At the r2SCAN level, the Ba$_{2}$Sb$_{2}$Te$_{5}$ (102) surface in #4 shows a surface energy of 0.28 J/m². According to r²SCAN+rVV10, PbO in Ibam has a bulk modulus of 28 GPa. When PbO (phase not stated) is measured, the bulk modulus is 23.1 GPa. At the r2SCAN level, Sm$_{2}$MoMn$_{3}$Si$_{4}$ in #115 shows a formation energy of -0.61 eV per atom. At the HSE06, with r²SCAN's spin-orbit correction level, BaCu$_{2}$S$_{2}$ in #14 shows a computed band gap in the cell of 2.19 eV. In experiments on BaCu2S2 (phase not stated), the band gap is 2.3 eV. At the r2SCAN level, MgScAlSe4 in Imma shows a shear modulus of 33 GPa and a Young's modulus of 86 GPa. According to r2SCAN, NaFeSe2 in Fddd has a largest atomic moment of 3.49 μB, a magnetisation of 0.00 T and a lead of parallel spins over the best other order of -333 meV per magnetic atom. At the r2SCAN level, Mg$_{2}$V$_{3}$S$_{5}$ in #187 shows a shear modulus of 61 GPa and a Young's modulus of 149 GPa. At the r2SCAN level, the Mn$_{4}$CoGa (102) surface in #131 shows a surface energy of 1.89 J/m². According to r2SCAN, Y$_{12}$Fe$_{2}$Ru$_{3}$Pb in #71 has a formation energy of -0.26 eV per atom. At the an optimally tuned hybrid (PBE-based, with a spin-orbit correction) level, AlGeSe in #164 shows a computed excess of the least direct gap over the band gap, by the optimally tuned hybrid of 0.24 eV. At the r²SCAN+rVV10 level, RhAu$_{3}$Sb$_{2}$ in #1 shows a volume of 19.8 Å³ per atom. At the r2SCAN level, HfTi$_{2}$O$_{6}$ in #29 shows a volume of 10.7 Å³ per atom.